DFT results

[transition-state theory on r2SCAN+rVV10] a-GeS2, one HCl molecule, at the migration bottleneck of one glass model, centred 2.56 Å from the nearest atom before gas insertion, tightest contact 1.97 Å from guest H to host S (remark: not checked against measurements; a learned potential made the glass; may hold only below about 10^4 Pa; for the intact gas, which may also react with the glass; uncertain by an order of magnitude or more; a real film may be far more permeable): log10 of that cell's dilute-gas permeability in mol/(m s Pa) at 25 °C = -25.9
[PW6B95-D3(BJ)//ωB97X-D3(BJ)] the gas-phase ligand exchange W(CH3)6 + SiH2Cl2 → W(CH3)5Cl + SiH2ClCH3 (remark: not checked against measurements): heat of reaction ΔH at 298 K = -70.3 kJ/mol
[ωB97X-D3(BJ)] gas-phase ligand exchange Sc(MeCp)3 + AlCl3 → Sc(MeCp)2Cl + Al(MeCp)Cl2: ΔS of reaction at 1 bar and 298 K = 30.3 J/(mol K), ΔZPE of reaction = 0.6 kJ/mol
[r2SCAN on r2SCAN+rVV10 geometries] (101) surface of α-cristobalite SiO2 with a single-silanol density of 4.9 nm⁻², O atom (in C10H10LaO3; bonded to 2 O) of the adsorbed product of the step O-La(C5H5)2* + O3 → O-La(C5H5)(C5H5O3)* (earlier: LaCp3 binds at O-H and loses Cp as CpH), adsorption density 0.61 nm⁻² (remark: the product may have lower forms): atoms-in-molecules (AIM) charge on O in the ground state = -0.06 e
[r2SCAN+rVV10] bare TiO2 rutile (110) surface, surface O atom (bonded to H and 2 Ti; level with the adsorbate-free surface's top heavy atom) beside the adsorbed product of the step H2 → H* + H* (H2 dissociates at a bond to H), adsorption density 0.87 nm⁻² (remark: the product may have lower forms): d(O–H) = 0.97 Å, d(O–Ti) = 2.01 Å
[r2SCAN+rVV10] bare Si(100), with buckled dimers (p(2×2)), Si atom (in C8H21N2Si; bonded to H and 2 N, and to Si of the surface) of reacted SiH2(NHtBu)2 (split into C8H21N2Si (on Si) and H (on Si)), coverage 0.42 per nm² (remark: other products may be lower): d(Si–H) = 1.48 Å, shortest Si-N bond distance = 1.70 Å, distance from Si to its farthest bonded N neighbor = 1.88 Å, bond length from adsorbate Si to surface Si = 2.33 Å, vertical distance above the highest heavy atom of the adsorbate-free surface = 1.8 Å
[HSE06 on r2SCAN geometries] heavily germanium-doped AlAs (F-43m, 1.4×10²¹ dopant atoms/cm³ on 6.25% of the arsenic sites), periodic dopants in charge state q = 0, undoped lattice parameters from r2SCAN, w/o SOC (remark: not checked against measurements): spectral weight of the band crossing E_F after unfolding = 63 %, germanium admixture in the band at the Fermi energy = 20 %, pre-doping band weight on the replaced atom at E_F = 5.1 %
[r2SCAN+rVV10] SiOCN glass (H atomic fraction 11%, model stoichiometry Si40O40N18C10H14), reaction Si-C + H2S → Si-SH + H-C of one molecule with one Si-C bond, at one 1.86 Å bond picked as typical, with the attacked Si bonded to 2 O, 1 N and 1 C, and the leaving C to 2 H and 2 Si at angles of 109°, 110° and 112° to the bond, in the product (remark: the glass is a bond-switching model): distance between the attacked Si and the leaving C = 3.23 Å, separation between the Si under attack and the incoming molecule's S = 2.09 Å, distance d(S–H) between the molecule's S and the H being transferred = 4.72 Å, distance of the transferred hydrogen atom from the leaving carbon atom = 1.09 Å
[RPBE on r2SCAN geometries] tantalum nitride (space group P-6m2, No. 187), Fe diffusion via vacancies, substitutional on the N site, paired with a N vacancy, chemical potentials limited by the elemental phases or spontaneous vacancy formation, competing compounds neglected (remark: the same calculation in r2SCAN missed its lab check; may not be converged with the cell's size; a lower path may be missing; diffusion in real samples may be far faster): diffusion activation energy at the equilibrium vacancy concentration under Ta-rich conditions = 3.62 eV, diffusion activation energy at the equilibrium vacancy concentration under N-rich conditions = 5.51 eV
[HSE] alpha-gallium nitride, complex of an Al-on-Ga substitution and a B-on-Ga substitution, charge +1, spin 1/2, about Cs symmetry, nucleus: Al with 4 N at 1.88 to 1.89 Å, part of the defect, 1.89 Å from the atom with the most spin: ²⁷Al C_Q = 4.21 MHz, asymmetry of the EFG tensor = 0.10, net unpaired spin inside the atomic Voronoi polyhedron = -0.001 electrons, s-projected spin magnetization within the atom's PAW sphere = -0.003 electrons, net p-electron spin within the atom's projector augmented-wave sphere = -0.005 electrons, atomic d spin population ρ_d (PAW sphere) = 0.004 electrons
[r2SCAN+rVV10 on rev-vdW-DF2 geometries] pristine (111) facet of Al, ordered monolayer of the alcohol C18H38O (R-OH → RO* + ½ H2, R = octadecyl), grafting density 4.15 molecules/nm², 2 per simulation cell (remark: not checked against measurements; a thicker slab binds a little more weakly): reaction energy per molecule relative to the uncoated surface and gas-phase molecules (negative = favorable) = -2.57 eV
[HSE] cubic gallium arsenide, complex of a N-on-As substitution and an O-on-As substitution, charge 0, spin 1/2, about Cs symmetry, nucleus: N with 4 Ga at 2.03 to 2.07 Å, part of the defect, 2.07 Å from the atom with the most spin (remark: this charge is never the stable one): isotropic ¹⁴N hfcc = 35.9 MHz, ¹⁴N dipolar HFCC A_dip (A∥ = A_iso + 2A_dip) = 3.74 MHz, ¹⁴N nuclear quadrupole coupling constant = -0.38 MHz, asymmetry of the EFG tensor = 0.10, net unpaired spin inside the atomic Voronoi polyhedron = 0.087 electrons, s-projected spin magnetization within the atom's PAW sphere = 0.012 electrons